Task: estimate the DFT-r2SCAN result for Ag2MgSiO4 (I-4).
Answer: median photon energy of the optical transitions 8.387 eV

Task: estimate the r²SCAN+D3(BJ) result for ZrMo₂Se₈ (No. 12).
Answer: DOS within ~0.4 eV of EF 0.505 states/eV per atom

Task: estimate the DFT-PBEsol result for V₃Cr₂ (No. 139).
Answer: cell volume per atom 12.1 Å³ per atom

Q: What does DFT-PBEsol give for NaRhS₂ (No. 164)?
A: The bulk modulus K is 74 GPa.

Q: What does SevenNet-0 (machine-learned potential) give for MgZnSi₂P₄O₁₆ (No. 12)?
A: The bulk modulus K is 85 GPa.

Task: estimate the MACE-MPA-0 (machine-learned potential) result for SrIrIn (No. 62).
Answer: bulk modulus K 64 GPa

Task: estimate the DFT-PBEsol result for Bi2O2Se (I4/mmm) (+0.75% shear strain between [001] and [100]).
Answer: strain energy per atom 0.061 meV atom⁻¹ and τ_shear 0.146 GPa

Q: What does DFT (LDA) give for YScAu₂Cd₂ (No. 123) (+1.5% biaxial strain in the (110) plane)?
A: The DOS within ~0.2 eV of EF is 0.508 states/eV per atom.

Q: What does DFT-PBE give for V₃CoAl₂B (No. 227)?
A: The formation enthalpy is -0.41 eV per atom.

Task: estimate the r²SCAN+SOC result for HfZr₃O₈ (No. 89).
Answer: cell volume per atom 11.1 Å³ per atom

Task: estimate the DFT-PBEsol result for MnGa₂BiO₈ (No. 65) (on the lattice of MnGa2SbO8).
Answer: DOS within ~0.4 eV of EF 0.249 states/eV per atom, spin polarisation of the electronic states near the Fermi level 67.80 % and highest spin moment of any atom 1.833 μ_B

Q: What does DFT (LDA) give for Ir3PtNi2 (P3m1) (remark: doubtful)?
A: The magnetocrystalline anisotropy per atom (positive favours an easy axis over an easy plane) is 0.029 meV atom⁻¹ and the MAE density (easy axis if positive) is 0.361 MJ/m³.